## GaAs, Au on the Ga site (AuGa), charge +1, spin 3/2, about C3v symmetry, nucleus: As with 4 Ga at 2.45 to 2.46 Å, 6.17 Å from the atom with the most spin, mean of 3 alike
DD-PBE0 on HSE06 geometries results
remark: the ground state is unsure; the isotropic part lacks core polarization
isotropic ⁷⁵As hyperfine coupling a: 8.54 MHz
axial ⁷⁵As hyperfine coupling b (A∥ = a + 2b): 4.58 MHz